First-principles data

With HSE06+D3(BJ), we obtain for Hf4SnS10 (C2/m) a calculated band gap of 1.6 eV.